Simulation summary

excess Rh atom in non-crystalline MgSiO3, charge state q = +3, electron chemical potential at midgap, average over the cells' most stable sites; DD-PBE0 on r2SCAN geometries (remark: not checked against measurements; a learned potential made the glass); solution energy (against a free Rh atom) -0.66 eV
tantalum disilicide (TaSi2) in P6_222, Zr_{Si} center, element-rich limits at μi = μi(pure element) or where a vacancy formation energy reaches zero, other compounds neglected; r2SCAN (remark: not checked against measurements); solution energy (Ta-rich, Zr from bulk Zr) 1.34 eV; solution energy (Si-rich, Zr from bulk Zr) 2.03 eV
MoC in P-6m2, Cd on C's site, rich limits set by the pure elements or spontaneous vacancies, ignoring other compounds; RPBE on r2SCAN geometries (remark: not checked against measurements); solution energy (Mo-rich, Cd from bulk Cd) 9.14 eV; solution energy (C-rich, Cd from bulk Cd) 9.51 eV
Ru-Al compound Ru2Al3 in I4/mmm, Re_{Ru} center; optB86b-vdW on r2SCAN geometries (remark: not checked against measurements); solution energy (against bulk Re and bulk Ru) 1.80 eV
Sc-Al compound ScAl in Pm-3m, Ca_{Sc} center; PBEsol on r2SCAN geometries (remark: not checked against measurements); solution energy (against bulk Ca and bulk Sc) 0.83 eV
Ni3Si in Pm-3m, Pd on Si's site, rich limits set by the pure elements or spontaneous vacancies, ignoring other compounds; RPBE on r2SCAN geometries (remark: not checked against measurements); solution energy (Ni-rich, Pd from bulk Pd) 1.04 eV; solution energy (Si-rich, Pd from bulk Pd) 2.74 eV
Ir-Al compound IrAl in Pm-3m, Na_{Ir} center; RPBE on r2SCAN geometries (remark: not checked against measurements); solution energy (against bulk Na and bulk Ir) 2.81 eV
extra rhodium atom in CH2-bridged organosilicate glass (SiCOH) with a CH2 bridge fraction of 0.25, charge state q = +2, electron chemical potential at midgap, average over the cells' most stable sites; r2SCAN+rVV10 on r2SCAN geometries (remark: not checked against measurements; the glass is a bond-switching model); solution energy (against bulk Rh) 6.87 eV; solution energy (against a free Rh atom) 1.08 eV
NbN in P-6m2, interstitial F, most stable site, F next to 3 Nb and 6 N, F taken from HF with release of H2; RPBE on rescaled r2SCAN geometries (remark: not checked against measurements); solution energy (without zero-point energy) 3.84 eV; solution energy (with zero-point energy from r2SCAN) 3.84 eV
palladium silicide (Pd2Si) in P-62m, Zr_{Pd} center, energetically preferred site among the inequivalent ones; r2SCAN (remark: not checked against measurements; the whole cell distorts, so it may depend on the cell's size); solution energy (against bulk Zr and bulk Pd) -0.31 eV
dinickel silicide (Ni2Si) in Pnma, Mn_{Ni} center, energetically preferred site among the inequivalent ones; r2SCAN (remark: not checked against measurements); solution energy (against bulk Mn and bulk Ni) 0.52 eV
amorphous Al3O3N network, one triplet O2 molecule, lowest-energy site in one cell, centered 2.43 Å from the nearest atom of the pristine glass, shortest O–O contact 2.54 Å; r2SCAN+rVV10 (remark: not checked against measurements; a learned potential made the glass; bonds of the glass change; the search can miss sites where the gas takes an electron or reacts); solution energy (from the free gas, negative if bound) 0.70 eV; zero-point correction to the solution energy 0.05 eV
amorphous LaAlO3 network, one Ar atom, lowest-energy solute site in one amorphous cell, centred 2.12 Å from the nearest atom of the solute-free host, minimum solute–host separation r(Ar–O) = 2.85 Å; r2SCAN+rVV10 (remark: not checked against measurements; a learned potential made the glass; bonds of the glass change; counted from a lower form of the glass; a structure isn't fully relaxed); solution energy (from the free gas, negative if bound) 0.52 eV; zero-point correction to the solution energy 0.03 eV
platinum dialuminide (PtAl2) in Fm-3m, Ar trapped at a vacancy of Pt, Ar coordination: 8 Al, includes vacancy creation, reference states: gaseous Ar, pure element for removed Pt; r2SCAN+rVV10 on rescaled r2SCAN geometries (remark: not checked against measurements); solution energy (without zero-point energy) 6.42 eV; solution energy (with zero-point energy from r2SCAN) 6.44 eV
niobium trialuminide (NbAl3) in I4/mmm, Zn_{Al} center, most stable of the symmetry-inequivalent sites, chemical-potential limits from the pure elements or the onset of spontaneous vacancies, other compounds neglected; optB86b-vdW on r2SCAN geometries (remark: not checked against measurements); solution energy (Nb-rich, Zn from bulk Zn) -0.22 eV; solution energy (Al-rich, Zn from bulk Zn) 0.34 eV
purple plague (AuAl2) in Fm-3m, Cd_{Au} center, element-rich limits at μi = μi(pure element) or where a vacancy formation energy reaches zero, other compounds neglected; PBEsol on r2SCAN geometries (remark: not checked against measurements); solution energy (Au-rich, Cd from bulk Cd) 2.12 eV; solution energy (Al-rich, Cd from bulk Cd) 0.77 eV
Ti2AlN (titanium aluminum nitride) in P6_3/mmc, Y_{Al} center; r2SCAN (remark: not checked against measurements); solution energy (against bulk Y and bulk Al) 2.20 eV
hafnium nitride (HfN) in Fm-3m, I trapped at a vacancy of Hf, I coordinated by 6 N and 12 Hf, vacancy formation energy included, I from HI releasing H2, removed Hf referenced to elemental Hf; r2SCAN (remark: not checked against measurements); solution energy (without zero-point energy) 8.62 eV; solution energy (with zero-point energy) 8.64 eV
ruthenium monosilicide (RuSi) in Pm-3m, Al_{Ru} center; r2SCAN (remark: not checked against measurements; may not be converged with the cell's size); solution energy (against bulk Al and bulk Ru) 3.13 eV
nickel disilicide (NiSi2) in Fm-3m, Ta_{Si} center, element-rich limits at μi = μi(pure element) or where a vacancy formation energy reaches zero, other compounds neglected; PBEsol on r2SCAN geometries (remark: not checked against measurements); solution energy (Ni-rich, Ta from bulk Ta) 0.30 eV; solution energy (Si-rich, Ta from bulk Ta) 0.98 eV
excess Mo atom in non-crystalline SrTiO3, charge state q = +5, electron chemical potential at midgap, average over the cells' most stable sites; PBEsol on r2SCAN geometries (remark: not checked against measurements; a learned potential made the glass; this method may prefer other sites); solution energy (against bulk Mo) -0.30 eV; solution energy (against a free Mo atom) -7.42 eV
TaN in P-62m, Sn on Ta's site, the lowest of the inequivalent sites, rich limits set by the pure elements or spontaneous vacancies, ignoring other compounds; r2SCAN (remark: not checked against measurements; may not be converged with the cell's size); solution energy (Ta-rich, Sn from bulk Sn) 4.21 eV; solution energy (N-rich, Sn from bulk Sn) 1.51 eV
an extra Zn atom in amorphous Y2O3, charge +2, Fermi level at mid-gap, mean over cells' lowest sites; PBEsol on r2SCAN geometries (remark: not checked against measurements; a learned potential made the glass; the glass settled further in some cells); solution energy (against bulk Zn) -0.86 eV; solution energy (against a free Zn atom) -2.44 eV
hafnium diboride (HfB2) in P6/mmm, Fe_{Hf} center, element-rich limits at μi = μi(pure element) or where a vacancy formation energy reaches zero, other compounds neglected; r2SCAN (remark: not checked against measurements; may not be converged with the cell's size); solution energy (Hf-rich, Fe from bulk Fe) 3.84 eV; solution energy (B-rich, Fe from bulk Fe) 0.63 eV